{"formula": "Cr3MnGa2", "sg": "P4mm", "case": "substitutional Al impurity at the Ga site (Al_Ga) (next to 6 Cr, 4 Ga and 4 Mn), 1 out of 8", "xc": "LDA", "remark": "doubtful: it includes the strain energy of another functional's geometry", "substitutional energy [eV]": -0.27}
{"formula": "Ca2PdAu", "sg": "P4/mmm", "case": "Na substituting for Ca, 1 in 16", "xc": "r2SCAN+D3(BJ)-ATM", "average DOS within approximately ±0.4 eV of the Fermi level [states/eV per atom]": 0.399}
{"formula": "MgAgPdZn", "sg": "Pmmm", "xc": "HSEsol+SOC", "remark": "doubtful: it relaxed to a cell whose proportions differ from the given one's by over 8%", "mean atomic volume [Å^3/atom]": 15.4}
{"formula": "Cr2AgS4", "sg": "C2/m", "case": "(0 0 1) surface plane, 15.8 Å thick layer", "xc": "PBEsol", "average DOS within approximately ±0.2 eV of the Fermi level [states/eV per atom]": 0.393, "spin polarization near the Fermi level [%]": 70.81, "largest local magnetic moment (spin contribution) [μB]": 2.604}
{"formula": "Zr5Cu2Al", "sg": "I4/mmm", "xc": "HSEsol", "calculated E_gap [eV]": 0.00}
{"formula": "HfMo2S6", "sg": "P-31m", "xc": "r2SCAN+D3(BJ)", "density ρ [g/cc]": 5.512, "average nearest-neighbor distance [angstrom]": 2.442, "lattice parameter a [angstrom]": 5.784, "unit-cell edge length c [angstrom]": 5.852, "average nearest-neighbor distance around Mo (CN = 6) [angstrom]": 2.437}
{"formula": "Cd2Zn2S3Te", "sg": "R3m", "xc": "PET-OMat-S (machine-learned potential)", "lowest zone-centre optic mode frequency (negative when imaginary) [cm⁻¹]": 27.44}
{"formula": "cubic CaSiO3 perovskite", "sg": "Pm-3m", "case": "Y substituting for Ca, 25% Y", "xc": "r²SCAN", "remark": "doubtful", "M_tot per cell [μB]": 0.219, "largest local magnetic moment (spin contribution) [μB]": 0.070}